Calculated properties

compound  case  functional  remark  result
reaction of aqueous H₃PO₄ with Ga(OH)₂(H₂O)-OSn(OH)₃ (a model cluster for oxides of In, Ga, Zn or Sn, including IGZO and ITO) that breaks the Ga-O bond  3 additional explicit water molecules, 1 M etchant, pathway in which the metal first binds the incoming group  ωB97M-V/C-PCM//B3LYP-D4  this method missed its lab check; includes the metal's uptake of water; the metal may hold too few waters; forms with a further bridge, which can be much lower, were left out  Gibbs free energy of the reactant complex relative to the separated reactants at 25 °C -91.7 kJ/mol; ΔG_PC relative to isolated reactants (T = 25 °C) -85.4 kJ/mol
aqueous reaction HfF₃-OSi(OH)₃ + HCl (Hf–O cleavage, Hf silicate cluster model)  3 additional explicit water molecules, 1 M preassociated etchant, incoming ligand binds to the metal first  r²SCAN-D4/SMD//B3LYP-D4  this method missed its lab check; includes the metal's uptake of water; the metal may hold too few waters; forms with a further bridge, which can be much lower, were left out  Gibbs free energy of the reactant complex relative to the separated reactants at 25 °C -77.2 kJ/mol; ΔG_TS1 relative to the sum of the isolated reactants (Hf–Cl bond making, T = 25 °C) -35.6 kJ/mol; G_rel of the 1st intermediate (intact bond, new metal-bound group other than H2O, T = 25 °C, referenced to separated reactants) -64.1 kJ/mol; ΔG of the second intermediate vs. separated reactants (bond intact, new ligand other than H2O on the metal, 25 °C) -66.1 kJ/mol; TS3 free energy vs. free reactants (Hf-O bond rupture, 25 °C) -45.7 kJ/mol
breaking of the silicon-silicon bond in SiF₃-SiH₂OH (a molecular model of silicon) by the OH⁻ ion in water  extra explicit waters: 3, etchant: 1 M, mechanism: associative  ωB97M-V/C-PCM//B3LYP-D4  this method missed its lab check  Gibbs free energy of the reactant complex relative to the separated reactants at 25 °C -27.4 kJ/mol; G(TS1) − G(separated reactants) for Si–O bond formation with H transfer at 25 °C -11.8 kJ/mol; ΔG of the first intermediate (adduct) vs. separated reactants at 25 °C -85.4 kJ/mol; Gibbs energy of the second transition state relative to the separated reactants (Si-O forms, Si-Si breaks and H transfer, 25 °C) 5.4 kJ/mol; Gibbs free energy of the second intermediate (bond cleaved, new group on the central atom) relative to the separated reactants at 25 °C -32.6 kJ/mol; Gibbs free energy of TS3 (3 H transfers) relative to the separated reactants at 25 °C -11.8 kJ/mol
rupture of the Ti–N linkage of Ti(OH)₃-NHTi(OH)₃, a molecular model of the oxidised titanium nitride surface, by the Cl⁻ anion in aqueous medium  3 additional explicit water molecules, 1 M etchant, pathway in which the metal first binds the incoming group  ωB97M-V/SMD//B3LYP-D4  this method missed its lab check; includes the metal's uptake of water; the metal may hold too few waters; forms with a further bridge, which can be much lower, were left out  Gibbs free energy of the reactant complex relative to the separated reactants at 25 °C -25.0 kJ/mol; ΔG_TS1 relative to the sum of the isolated reactants (Ti–Cl bond making, T = 25 °C) -1.1 kJ/mol; relative Gibbs energy ΔG of the intermediate (bond uncleaved, incoming non-water group bound to the metal, 25 °C, separated reactants as zero) -19.4 kJ/mol; ΔG of TS2 vs. separated reactants (Ti–N cleavage, 25 °C) 7.9 kJ/mol; ΔG_PC relative to isolated reactants (T = 25 °C) -75.8 kJ/mol
aqueous Si(OH)₃-F + OH⁻ reaction (Si-F bond broken)  extra explicit waters: 4, etchant: 1 M, mechanism: associative  DLPNO-CCSD(T)/CBS//B3LYP-D4 plus ωB97M-V/SMD solvation  this method missed its lab check  Gibbs free energy of the reactant complex relative to the separated reactants at 25 °C -22.0 kJ/mol; free energy of TS1 with respect to the isolated reactants at 25 °C (Si–O formation with 2 H transfers) 26.5 kJ/mol; ΔG_IM relative to the sum of the isolated reactants (adduct intermediate, T = 25 °C) -20.7 kJ/mol; ΔG of TS2 vs. separated reactants (Si–F cleavage, 25 °C) -4.5 kJ/mol; ΔG_PC relative to isolated reactants (T = 25 °C) -34.0 kJ/mol
Si–Si bond breaking by F⁻ attack on Si(SiH₃)(OH)₂-SiH₃ in water (cluster model for Si)  etchant at 1 mol/L, no additional explicit waters, associative path  PBE0-D3(BJ)/SMD//B3LYP-D4  this method missed its lab check; with so few waters the separated reactants lie too high, so the etchant seems too reactive  Gibbs free energy of the reactant complex relative to the separated reactants at 25 °C -44.8 kJ/mol; ΔG_TS1 relative to the sum of the isolated reactants (Si–F bond making, T = 25 °C) -19.3 kJ/mol; ΔG of the first intermediate (adduct) vs. separated reactants at 25 °C -48.6 kJ/mol; Gibbs energy change from the separated reactants to transition state 2 (Si–Si bond scission) at 25 °C -42.0 kJ/mol; Gibbs free energy of the second intermediate (bond cleaved, new group on the central atom) relative to the separated reactants at 25 °C -52.2 kJ/mol; relative Gibbs energy of the third transition state (hydrogen transfer, 25 °C, separated reactants = 0) -51.0 kJ/mol
HF attack on cluster-modeled low-k organosilicate (Si(CH₃)(OH)₂-OSiH₃) in water with Si-O bond rupture  extra explicit waters: 4, etchant: 1 M, mechanism: associative  LC-ωPBE-D3(BJ)/SMD//B3LYP-D4  this method missed its lab check  Gibbs free energy of the reactant complex relative to the separated reactants at 25 °C 21.0 kJ/mol; ΔG_TS1 relative to the sum of the isolated reactants (Si–F bond making, T = 25 °C) 71.2 kJ/mol; ΔG of the first intermediate (adduct) vs. separated reactants at 25 °C 60.2 kJ/mol; second-intermediate free energy referenced to the free reactants (adduct, 25 °C) 53.3 kJ/mol; ΔG_PC relative to isolated reactants (T = 25 °C) 16.6 kJ/mol
cleavage of the Si–H bond in the SiH(GeH₃)(OH)–H cluster model of SiGe by HF₂⁻ in aqueous solution  extra explicit waters: 3, etchant: 1 M, mechanism: associative  PBE0-D3(BJ)/SMD//B3LYP-D4  this method missed its lab check  Gibbs free energy of the reactant complex relative to the separated reactants at 25 °C 18.3 kJ/mol; ΔG_TS1 relative to the sum of the isolated reactants (Si–F bond making, T = 25 °C) 59.0 kJ/mol; ΔG_IM relative to the sum of the isolated reactants (adduct intermediate, T = 25 °C) 33.0 kJ/mol; ΔG(TS2, Si–H cleavage + H transfer) vs. separated reactants at 25 °C 52.1 kJ/mol; ΔG_PC relative to isolated reactants (T = 25 °C) -69.7 kJ/mol
aqueous cleavage of the Si-C bond of Si(OH)-CH2 at a corner of the cage Si4(CH2)6, whose other corners bear H (a cluster model of SiC) by acid hydrolysis with H3O⁺  explicit solvation by 3 extra waters, 1 molar etchant, dissociative channel  ωB97M-V/C-PCM//B3LYP-D4  this method missed its lab check; probably too high, as the hydronium must stay beside the bond  Gibbs free energy of the reactant complex relative to the separated reactants at 25 °C 30.4 kJ/mol; Gibbs energy of the first transition state relative to the separated reactants (Si-C breaks and 3 H transfers, 25 °C) 156.2 kJ/mol; ΔG(separated reactants → intermediate) for bond cleavage without replacement at 25 °C 64.9 kJ/mol; ΔG_PC relative to isolated reactants (T = 25 °C) -37.4 kJ/mol
aqueous cleavage of the Si-Sb bond of Si(OH)3-SbH2 (a cluster model of antimony-doped silicon) by HF  extra explicit waters: 3, etchant: 1 M, mechanism: associative  ωB97M-V/C-PCM//B3LYP-D4  this method missed its lab check  Gibbs free energy of the reactant complex relative to the separated reactants at 25 °C 21.4 kJ/mol; free energy of TS1 with respect to the isolated reactants at 25 °C (Si–F formation with 2 H transfers) 65.6 kJ/mol; ΔG of the first intermediate (adduct) vs. separated reactants at 25 °C 38.8 kJ/mol; ΔG of TS2 vs. separated reactants (Si–Sb cleavage, 25 °C) 50.8 kJ/mol; Gibbs free energy of the second intermediate (bond cleaved, new group on the central atom) relative to the separated reactants at 25 °C 13.4 kJ/mol; relative Gibbs energy of the third transition state (hydrogen transfer, 25 °C, separated reactants = 0) 13.7 kJ/mol
the aqueous cleavage of the B-O bond of BF2-OSi(OH)3 (a cluster model of borosilicate glass) by H3PO4 with H3O⁺  3 further explicit waters, etchant at 1 mol/L, its parts already together, associative path  LC-ωPBE-D3(BJ)/SMD//B3LYP-D4  this method missed its lab check  Gibbs free energy of the reactant complex relative to the separated reactants at 25 °C 20.0 kJ/mol; G(TS1) − G(separated reactants) for B–O bond formation with H transfer at 25 °C 32.0 kJ/mol; ΔG of the first intermediate (adduct) vs. separated reactants at 25 °C -15.1 kJ/mol; G(TS2) − G(separated reactants) for H transfer at 25 °C 0.4 kJ/mol; second-intermediate free energy referenced to the free reactants (adduct, 25 °C) -5.5 kJ/mol; TS3 free energy vs. free reactants (B-O bond rupture, 25 °C) 41.1 kJ/mol
aqueous Mo-O scission with HF as the etching species (MoO₂(OH)-OMoO₂OH cluster for MoO₃)  2 additional explicit water molecules, 1 M etchant, pathway in which the metal first binds the incoming group  r²SCAN-D4/SMD//B3LYP-D4  this method missed its lab check; includes the metal's uptake of water; the metal may hold too few waters; forms with a further bridge, which can be much lower, were left out  Gibbs free energy of the reactant complex relative to the separated reactants at 25 °C 5.5 kJ/mol; G(TS1) − G(separated reactants) for Mo–F bond formation with H transfer at 25 °C 15.9 kJ/mol; relative Gibbs energy ΔG of the intermediate (bond uncleaved, incoming non-water group bound to the metal, 25 °C, separated reactants as zero) -28.7 kJ/mol; ΔG‡ of the second TS (Mo–O scission with H transfer, 25 °C) measured from the separated reactants 12.1 kJ/mol; ΔG_PC relative to isolated reactants (T = 25 °C) -2.9 kJ/mol
Si-O bond breaking in Si(C₂H₅)(CH₃)₂-OSiH₃ by water attack aided by H₃PO₄ in water, as a cluster model of a silylated oxide or low-k film  3 more waters included explicitly, 1 mol dm⁻³ etchant, proceeds directly with no adduct  ωB97M-V/C-PCM//B3LYP-D4  this method missed its lab check  Gibbs free energy of the reactant complex relative to the separated reactants at 25 °C 24.2 kJ/mol; relative free energy of the TS (Si-O formation, Si-O cleavage and 2 H transfers, separated reactants = 0, 25 °C) 110.7 kJ/mol; ΔG_PC relative to isolated reactants (T = 25 °C) 32.9 kJ/mol
aqueous cleavage of the Si-Si bond of SiHF-Si on an edge of a ten-atom cage cut from silicon and capped with H, as on a (100) face (a cluster model of silicon) by acid hydrolysis with H3O⁺  extra explicit waters: 3, etchant: 1 M, mechanism: associative  ωB97M-V/C-PCM//B3LYP-D4  this method missed its lab check; probably too high, as the hydronium must stay beside the bond  Gibbs free energy of the reactant complex relative to the separated reactants at 25 °C 45.5 kJ/mol; free energy of TS1 with respect to the isolated reactants at 25 °C (Si–O formation with 2 H transfers) 155.9 kJ/mol; ΔG_IM relative to the sum of the isolated reactants (adduct intermediate, T = 25 °C) 152.4 kJ/mol; Gibbs free energy of TS2 (Si–Si cleavage with 2 H transfers) relative to the separated reactants at 25 °C 183.3 kJ/mol; ΔG_PC relative to isolated reactants (T = 25 °C) -23.8 kJ/mol
the aqueous cleavage of the In-N bond of In(OH)F(H2O)-NHIn(OH)2(H2O) (a cluster model of InN) by F⁻  3 further explicit waters, etchant at 1 mol/L, a path on which the metal first binds the new group  r²SCAN-D4/SMD//B3LYP-D4  this method missed its lab check; includes the metal's uptake of water; the metal may hold too few waters; forms with a further bridge, which can be much lower, were left out  Gibbs free energy of the reactant complex relative to the separated reactants at 25 °C -42.9 kJ/mol; TS1 Gibbs energy minus the sum of the isolated reactant Gibbs energies (In-F formation, In-O scission, T = 25 °C) -15.9 kJ/mol; relative Gibbs energy ΔG of the intermediate (bond uncleaved, incoming non-water group bound to the metal, 25 °C, separated reactants as zero) -44.2 kJ/mol; ΔG_PC relative to isolated reactants (T = 25 °C) -61.1 kJ/mol
W–O bond cleavage in WO₂(OH)-OWO₂OH (a cluster model of WO₃) by HF₂⁻ in aqueous solution  1 further explicit water, [etchant] = 1 M, path with the metal binding the incoming group first  PBE0-D3(BJ)/SMD//B3LYP-D4  this method missed its lab check; includes the metal's uptake of water; the metal may hold too few waters; with so few waters the separated reactants lie too high, so the etchant seems too reactive; forms with a further bridge, which can be much lower, were left out  Gibbs free energy of the reactant complex relative to the separated reactants at 25 °C -19.5 kJ/mol; G_rel of the 1st intermediate (intact bond, new metal-bound group other than H2O, T = 25 °C, referenced to separated reactants) -52.0 kJ/mol; ΔG‡ of TS2 (W–F bond making with H transfer, 25 °C) measured from the separated reactants -14.2 kJ/mol; ΔG of the second intermediate vs. separated reactants (bond intact, new ligand other than H2O on the metal, 25 °C) -64.4 kJ/mol; TS3 free energy vs. free reactants (W-O bond rupture, 25 °C) -40.3 kJ/mol; ΔG_PC relative to isolated reactants (T = 25 °C) -52.5 kJ/mol
aqueous Hf-O scission with HF as the etching species (Hf(OH)₃-OHf(OH)₃ cluster for HfO₂)  2 additional explicit water molecules, 1 M etchant, pathway in which the metal first binds the incoming group  ωB97M-V/C-PCM//B3LYP-D4  this method missed its lab check; includes the metal's uptake of water; the metal may hold too few waters; forms with a further bridge, which can be much lower, were left out  Gibbs free energy of the reactant complex relative to the separated reactants at 25 °C -78.7 kJ/mol; G(TS1) − G(separated reactants) for Hf–F bond formation with H transfer at 25 °C -63.1 kJ/mol; relative Gibbs energy ΔG of the intermediate (bond uncleaved, incoming non-water group bound to the metal, 25 °C, separated reactants as zero) -161.6 kJ/mol; ΔG of TS2 vs. separated reactants (Hf–O cleavage, 25 °C) -82.0 kJ/mol; ΔG_PC relative to isolated reactants (T = 25 °C) -92.8 kJ/mol
aqueous Si-O scission with HF as the etching species (Si(OH)₃-OSi(OH)₂F cluster for SiO₂)  extra explicit waters: 3, etchant: 1 M, mechanism: associative  ωB97M-V/C-PCM//B3LYP-D4  this method missed its lab check  Gibbs free energy of the reactant complex relative to the separated reactants at 25 °C 13.2 kJ/mol; free energy of TS1 with respect to the isolated reactants at 25 °C (Si–F formation with 2 H transfers) 56.7 kJ/mol; ΔG of the first intermediate (adduct) vs. separated reactants at 25 °C 39.7 kJ/mol; G(TS2) − G(separated reactants) for H transfer at 25 °C 35.5 kJ/mol; second-intermediate free energy referenced to the free reactants (adduct, 25 °C) 31.9 kJ/mol; TS3 free energy vs. free reactants (Si-O bond rupture, 25 °C) 32.0 kJ/mol
Al–N bond cleavage in Al(OH)₂(H₂O)-NH₂ (a cluster model of AlN) by OH⁻ in aqueous solution  extra explicit H2O: 3, etchant: 1 mol/L, reaction type: hydrolysis  ωB97M-V/SMD//B3LYP-D4  this method missed its lab check; includes the metal's uptake of water; the metal may hold too few waters  Gibbs free energy of the reactant complex relative to the separated reactants at 25 °C -17.3 kJ/mol; transition-state Gibbs energy with respect to the separated reactants (Al–N scission, 25 °C) -13.3 kJ/mol; ΔG_PC relative to isolated reactants (T = 25 °C) -28.6 kJ/mol
the aqueous cleavage of the In-P bond of In(OH)2(H2O)-PH2 (a cluster model of InP) by water  3 further explicit waters, in pure water, hydrolysis  ωB97M-V/C-PCM//B3LYP-D4  this method missed its lab check; includes the metal's uptake of water; the metal may hold too few waters  Gibbs free energy of the reactant complex relative to the separated reactants at 25 °C -23.5 kJ/mol; ΔG_PC relative to isolated reactants (T = 25 °C) 12.6 kJ/mol
wet-etch step in which HF and H₃O⁺ in water jointly break the Si-N bond of the SiCN cluster model Si(OH)₃-N(CH₃)SiH₃  associative mechanism, 3 additional explicit waters, preformed etchant complex at 1 mol/L  ωB97M-V/C-PCM//B3LYP-D4  this method missed its lab check  Gibbs free energy of the reactant complex relative to the separated reactants at 25 °C -4.3 kJ/mol; G(TS1) − G(separated reactants) for Si–F bond formation with H transfer at 25 °C 4.8 kJ/mol; ΔG_IM relative to the sum of the isolated reactants (adduct intermediate, T = 25 °C) -28.3 kJ/mol; ΔG of TS2 vs. separated reactants (Si–N cleavage, 25 °C) 3.5 kJ/mol; ΔG_PC relative to isolated reactants (T = 25 °C) -95.2 kJ/mol
aqueous reaction GeF₃-OSi(OH)₃ + H₃PO₄ (Ge–O cleavage, Ge silicate cluster model)  extra explicit waters: 3, etchant: 1 M, mechanism: associative  LC-ωPBE-D3(BJ)/SMD//B3LYP-D4  this method missed its lab check  Gibbs free energy of the reactant complex relative to the separated reactants at 25 °C 16.4 kJ/mol; ΔG of the first intermediate (adduct) vs. separated reactants at 25 °C 9.9 kJ/mol; G(TS2) − G(separated reactants) for H transfer at 25 °C 14.1 kJ/mol; second-intermediate free energy referenced to the free reactants (adduct, 25 °C) -35.4 kJ/mol; G(TS3, Ge-O forming) − G(separated reactants) at 25 °C -12.4 kJ/mol; Int3 adduct free energy vs. free reactants (25 °C) -51.7 kJ/mol
Si–N bond cleavage by aqueous HF₂⁻ in the silicon nitride cluster model Si(OH)₃-NH₂  1 extra explicit H2O, 1 M etchant, associative mechanism  DLPNO-CCSD(T)/CBS//B3LYP-D4 plus ωB97M-V/SMD solvation  this method missed its lab check; with so few waters the separated reactants lie too high, so the etchant seems too reactive  Gibbs free energy of the reactant complex relative to the separated reactants at 25 °C 8.9 kJ/mol; G(TS1) − G(separated reactants) for Si–F bond formation with H transfer at 25 °C 49.8 kJ/mol; ΔG of the first intermediate (adduct) vs. separated reactants at 25 °C 24.1 kJ/mol; Gibbs free energy of TS2 (2 H transfers) relative to the separated reactants at 25 °C 46.5 kJ/mol; second-intermediate free energy referenced to the free reactants (adduct, 25 °C) -18.9 kJ/mol; TS3 free energy vs. free reactants (Si-N bond rupture, 25 °C) -7.0 kJ/mol
Ti-N scission by HF at an oxidized Ti nitride surface (aqueous, cluster model TiF₃-NH₂)  3 additional explicit water molecules, 1 M etchant, pathway in which the metal first binds the incoming group  LC-ωPBE-D3(BJ)/SMD//B3LYP-D4  this method missed its lab check; includes the metal's uptake of water; the metal may hold too few waters  Gibbs free energy of the reactant complex relative to the separated reactants at 25 °C -92.8 kJ/mol; G(TS1) − G(separated reactants) for Ti–F bond formation with H transfer at 25 °C -65.6 kJ/mol; relative Gibbs energy ΔG of the intermediate (bond uncleaved, incoming non-water group bound to the metal, 25 °C, separated reactants as zero) -130.9 kJ/mol; ΔG of TS2 vs. separated reactants (Ti–N cleavage, 25 °C) -67.5 kJ/mol; ΔG_PC relative to isolated reactants (T = 25 °C) -134.3 kJ/mol